Calculated properties

compound & system & functional & remark & energy of the final configuration relative to an isolated uncharged passivated centre and one HCl molecule in vacuum [eV] \\
\hline
Si dangling-bond defect (nearest neighbors: two O, one Si) near the Si$_{0.75}$Ge$_{0.25}$(110)/SiO$_{2}$ interface with the Si$_{0.75}$Ge$_{0.25}$ epitaxially strained to Si & 1.4 Å into the amorphous SiO2 from interface 1, total charge 0, reaction: Si-H + HCl → Si-Cl + H2 & r2SCAN+rVV10 & one path at one site in one model; the products have a lower arrangement; not checked against measurements & -0.34 \\